Simulation summary

1. CuCoZr4 in P4/mcc: r2SCAN ΔH_f -0.14 eV/atom
2. C20H14F4N4O2 in P-1: r2SCAN+rVV10 nitrogen 2p occupation number per atom 3.6, nitrogen 2p band centre (filled states only, valence band top at zero) -3.94 eV, fluorine 2p occupation number per atom 5.2, fluorine 2p band centre (filled states only, valence band top at zero) -6.18 eV
3. CuBa2O3 in Immm: r2SCAN second-order elastic constant C44 44.6 GPa, second-order elastic constant C55 29.5 GPa, second-order elastic constant C66 45.5 GPa
4. PdSrO3 in Pnma: r2SCAN shifted to the HSE06 gap refractive index n (λ → ∞) 3.76, optical permittivity ε_opt 14.2, n at 589 nm 4.54, static electronic birefringence 0.033, birefringence Δn at 589 nm 0.111, photon energy at which the direct absorption coefficient reaches 1 μm⁻¹ 1.33 eV